formula; method; remark; 0 K dissociation energy [eV]
gas-phase dissociation InMe2(SH)⁺ → InMe(SH)⁺ + CH3; ωB97M-V//ωB97X-D3(BJ); not checked against measurements; 0.62
splitting of Ni(CO)(PH3)⁺ in vacuum into neutral Ni(CO) and the PH3 cation; ωB97M-V//ωB97X-D3(BJ); "not checked against measurements; unsure, as CCSD(T) disagrees; the double hybrid and the other functionals disagree"; 4.86